| compound | system | functional | remark | segregation energy from the film center, negative if favorable [eV per Sc] |
|---|---|---|---|---|
| freestanding (100)-oriented ZrO₂ thin film 6 cation layers thick, cut from the ferroelectric orthorhombic Pca2_1 phase | c as the polar axis, adsorbate-free 1×2 supercell of area 51 Å² containing 2 Sc_Zr and 1 V_O, dopants in the second cation layer from the surface | PBEsol on r2SCAN+rVV10 geometries | the same calculation in r2SCAN+rVV10 missed its lab check; includes a move of the O vacancy to the surface; includes a rearrangement of a face with the dopants in the middle | -0.194 |
| free-standing (001) slab of monoclinic (P21/c) Hf₀.₅Zr₀.₅O₂ with 6 cation layers | 2×1 lateral cell, Hf and Zr alternating plane by plane, bare surfaces, 2 Sc on Hf sites and 1 O vacancy per 53 Å² cell, dopants at the outermost cation layer, face with the lower vacuum level before doping | r2SCAN+rVV10 | this method missed its lab check | -0.805 |
| free-standing (100) nanosheet of β-Ga₂O₃ (C2/m) containing 6 layers of cations | 1 substitutional Sc on Ga sites per 35 Å² cell, cation layer 2, no adsorbates, 2×1 in-plane supercell, hkl relative to a 12.2 Å × 3.0 Å × 5.8 Å cell | r2SCAN+rVV10 | this method missed its lab check | -0.059 |